{"formula": "gaseous SSCl", "case": "name: chlorosulfidosulfur", "xc": "ωB97M-V//ωB97X-D3(BJ)", "remark": "not checked against measurements; a ground state's spin is unsure", "adiabatic electron affinity [eV]": 2.27}
{"formula": "gaseous B(iPr)Cl2", "case": "name: dichloro(isopropyl)borane", "xc": "PBE0-D3(BJ)//ωB97X-D3(BJ)", "remark": "not checked against measurements", "adiabatic electron affinity [eV]": 0.22, "anion vertical detachment energy [eV]": 1.28}